DFT results

We ran hybrid DFT (HSE06) on WPtCd [P4/nmm] and found that its calculated energy gap is 0.00 eV. We ran DFT (r2SCAN) on ordered Sn0.25Si0.5Ge0.25 [Cm] and found that its highest Γ-point phonon frequency of the simulation cell is 462.2 1/cm and its mixing enthalpy with respect to Cm SnSi3 and Cm SnGe3 is 8.692 meV atom⁻¹.